An osmium-on-magnesium substitution (Os_Mg) in cubic MgO (space group Fm-3m) (charge -1, spin 1/2, about D4h symmetry, nucleus: O with 5 Mg at 1.90 to 2.07 Å and 1 Os at 2.43 Å, 2.43 Å from the atom with the most spin, mean of 2 alike) was studied in r²SCAN on HSE06 geometries (remark: in a test radical the isotropic part was over 25% off the all-electron value), where its Fermi contact hyperfine coupling a_iso of ¹⁷O equals -158 MHz and its ¹⁷O dipolar hyperfine coupling T (A∥ = a_iso + 2T) equals -16.9 MHz.

Within r²SCAN on HSE06 geometries, interstitial Ni in alpha-Al2O3 (space group R-3c) (charge +3, spin 1/2, about Ci symmetry, nucleus: O with 4 Al at 1.89 to 2.09 Å and 1 Ni at 1.98 Å, 1.98 Å from the atom with the most spin, mean of 2 alike) (remark: in a test radical the isotropic part was over 25% off the all-electron value) is found to have a Fermi contact hyperfine coupling a_iso of ¹⁷O of -54.5 MHz and a ¹⁷O dipolar hyperfine coupling T (A∥ = a_iso + 2T) of -21.4 MHz.

Ir on Hf's site in monoclinic HfO2 (space group P21/c) (charge +2, spin 3/2, about C1 symmetry, nucleus: O with 1 Ir at 1.95 Å and 3 Hf at 2.28 to 2.57 Å, 1.95 Å from the atom with the most spin) was studied in r²SCAN on HSE06 geometries (remark: the ground state is unsure; in a test radical the isotropic part was over 25% off the all-electron value), where its Fermi contact hyperfine coupling a_iso of ¹⁷O equals -10.5 MHz and its ¹⁷O dipolar hyperfine coupling T (A∥ = a_iso + 2T) equals 6.22 MHz.

Within HSE06, the aluminum-hydrogen pair (Al_Ti–H_i) in rutile TiO2 (charge +1, spin 1/2, about C1 symmetry, nucleus: O with 2 Ti at 1.85 to 2.06 Å and 1 Al at 1.95 Å, 2.68 Å from the atom with the most spin) is found to have a Fermi contact hyperfine coupling a_iso of ¹⁷O of -6.97 MHz, a ¹⁷O dipolar hyperfine coupling T (A∥ = a_iso + 2T) of -4.26 MHz, an atomic spin population (Voronoi partitioning) of 0.023 electrons, an integrated s spin density inside the atomic PAW sphere of 0.001 electrons and a l = 1 component of the spin population in the atom's PAW sphere of 0.021 electrons.

Within PBEsol on HSE06 geometries, the hafnium-lithium pair (Hf_Si–Li_i) in alpha-quartz SiO2 (charge 0, spin 1/2, about C2 symmetry, nucleus: O with 1 Si at 1.59 Å, 1 Li at 1.82 Å and 1 Hf at 2.04 Å, 2.04 Å from the atom with the most spin, mean of 2 alike) (remark: this charge is never the stable one) is found to have a Fermi contact hyperfine coupling a_iso of ¹⁷O of -30.5 MHz, a ¹⁷O dipolar hyperfine coupling T (A∥ = a_iso + 2T) of -3.75 MHz, an electric quadrupole interaction constant eQV_zz/h of O-17 of -2.75 MHz and an atomic spin population (Voronoi partitioning) of 0.062 electrons.

Within DD-PBE0 on HSE06 geometries, an osmium-on-tin substitution (Os_Sn) in tetragonal rutile SnO2 (charge +1, spin 3/2, about D2h symmetry, nucleus: O with 3 Sn at 2.05 to 2.07 Å, 4.24 Å from the atom with the most spin, mean of 8 alike) is found to have a Fermi contact hyperfine coupling a_iso of ¹⁷O of -0.55 MHz, a ¹⁷O dipolar hyperfine coupling T (A∥ = a_iso + 2T) of -0.27 MHz, an electric quadrupole interaction constant eQV_zz/h of O-17 of 6.65 MHz and an atomic spin population (Voronoi partitioning) of 0.003 electrons.

Within PBEsol on HSE06 geometries, a manganese-on-hafnium substitution (Mn_Hf) in ordered Hf0.5Zr0.5O2 (space group Pc) (polar orthorhombic phase, Hf and Zr in alternate (001) planes, charge +1, spin 2, about C1 symmetry, nucleus: O with 1 Mn at 1.88 Å, 1 Hf at 2.14 Å and 2 Zr at 2.15 to 2.33 Å, 1.88 Å from the atom with the most spin) (remark: a state with opposed spins is lower; the ground state is unsure) is found to have a Fermi contact hyperfine coupling a_iso of ¹⁷O of 0.35 MHz, a ¹⁷O dipolar hyperfine coupling T (A∥ = a_iso + 2T) of 1.82 MHz, an electric quadrupole interaction constant eQV_zz/h of O-17 of -3.03 MHz and an atomic spin population (Voronoi partitioning) of 0.011 electrons.

Zn-site K in ZnO (charge 0, spin 1/2, about Cs symmetry, nucleus: O with 3 Zn at 2.04 to 2.07 Å and 1 K at 2.39 Å, with the most spin) was studied in r²SCAN on HSE06 geometries (remark: in a test radical the isotropic part was over 25% off the all-electron value), where its Fermi contact hyperfine coupling a_iso of ¹⁷O equals -47.7 MHz and its ¹⁷O dipolar hyperfine coupling T (A∥ = a_iso + 2T) equals -58.2 MHz.

Y on Ge's site next to Y on Ge's site in α-quartz GeO2 (space group P3121) (charge -1, spin 1/2, about C1 symmetry, nucleus: O with 2 Ge at 1.77 to 1.93 Å and 1 Y at 2.37 Å, part of the defect, 2.42 Å from the atom with the most spin) was studied in DD-PBE0 on HSE06 geometries (remark: this charge is never the stable one), where its Fermi contact hyperfine coupling a_iso of ¹⁷O equals -9.62 MHz, its ¹⁷O dipolar hyperfine coupling T (A∥ = a_iso + 2T) equals -9.13 MHz and its atomic spin population (Voronoi partitioning) equals 0.046 electrons.

Si on Y's site next to a vacancy of O in cubic Y2O3 (space group Ia-3) (charge 0, spin 1/2, on the Y site with 6 O at a mean 2.28 Å, about C1 symmetry, nucleus: O with 3 Y at 2.17 to 2.20 Å, 3.36 Å from the atom with the most spin) was studied in HSE06 (remark: this charge is never the stable one), where its Fermi contact hyperfine coupling a_iso of ¹⁷O equals -6.57 MHz, its ¹⁷O dipolar hyperfine coupling T (A∥ = a_iso + 2T) equals -1.60 MHz, its electric quadrupole interaction constant eQV_zz/h of O-17 equals 0.62 MHz, its nuclear quadrupole coupling asymmetry η equals 0.59, its atomic spin population (Voronoi partitioning) equals 0.022 electrons and its integrated s spin density inside the atomic PAW sphere equals 0.001 electrons.

Bi on Zr's site in monoclinic ZrO2 (space group P21/c) (charge 0, spin 1/2, about C1 symmetry, nucleus: O with 2 Zr at 2.03 to 2.14 Å and 1 Bi at 2.13 Å, 2.13 Å from the atom with the most spin) was studied in PBEsol on HSE06 geometries (remark: this charge is never the stable one), where its Fermi contact hyperfine coupling a_iso of ¹⁷O equals -31.2 MHz, its ¹⁷O dipolar hyperfine coupling T (A∥ = a_iso + 2T) equals -17.3 MHz, its electric quadrupole interaction constant eQV_zz/h of O-17 equals -3.12 MHz and its atomic spin population (Voronoi partitioning) equals 0.107 electrons.

Within r²SCAN on HSE06 geometries, Y on Hf's site in HfSiO4 (space group I41/amd) (charge 0, spin 1/2, about C1 symmetry, nucleus: O with 1 Si at 1.66 Å and 2 Hf at 2.20 to 2.28 Å, 2.31 Å from the atom with the most spin) (remark: the defect's images may have set the spin's place; in a test radical the isotropic part was over 25% off the all-electron value) is found to have a Fermi contact hyperfine coupling a_iso of ¹⁷O of -59.4 MHz and a ¹⁷O dipolar hyperfine coupling T (A∥ = a_iso + 2T) of -52.2 MHz.

The zinc-lithium pair (Zn_Ga–Li_i) in beta-Ga2O3 (charge +1, spin 1/2, on the Ga site with 4 O at a mean 1.84 Å, about C1 symmetry, nucleus: O with 3 Ga at 1.88 to 2.03 Å, 2.31 Å from the atom with the most spin) was studied in PBEsol on HSE06 geometries, where its Fermi contact hyperfine coupling a_iso of ¹⁷O equals -41.5 MHz, its ¹⁷O dipolar hyperfine coupling T (A∥ = a_iso + 2T) equals -49.4 MHz, its electric quadrupole interaction constant eQV_zz/h of O-17 equals -0.51 MHz and its atomic spin population (Voronoi partitioning) equals 0.310 electrons.

Within HSE06, an osmium-on-titanium substitution (Os_Ti) in tetragonal TiSrO3 (space group I4/mcm) (charge +3, spin 1/2, about C1 symmetry, nucleus: O with 1 Os at 1.89 Å, 1 Ti at 2.12 Å and 2 Sr at 2.76 to 2.82 Å, 1.89 Å from the atom with the most spin, mean of 2 alike) (remark: some of the distortion may be the host's own) is found to have a Fermi contact hyperfine coupling a_iso of ¹⁷O of -6.11 MHz, a ¹⁷O dipolar hyperfine coupling T (A∥ = a_iso + 2T) of -15.7 MHz, an electric quadrupole interaction constant eQV_zz/h of O-17 of -3.54 MHz, a nuclear quadrupole coupling asymmetry η of 0.84, an atomic spin population (Voronoi partitioning) of 0.099 electrons and an integrated s spin density inside the atomic PAW sphere of 0.001 electrons.

A technetium-on-indium substitution (Tc_In) in bixbyite In2O3 (space group Ia-3) (charge +1, spin 3/2, on the In site with 6 O at a mean 2.18 Å, about S6 symmetry, nucleus: O with 4 In at 2.12 to 2.24 Å, 4.01 Å from the atom with the most spin, mean of 6 alike) was studied in PBEsol on HSE06 geometries, where its Fermi contact hyperfine coupling a_iso of ¹⁷O equals -0.31 MHz, its ¹⁷O dipolar hyperfine coupling T (A∥ = a_iso + 2T) equals -0.19 MHz, its electric quadrupole interaction constant eQV_zz/h of O-17 equals 1.55 MHz and its atomic spin population (Voronoi partitioning) equals 0.002 electrons.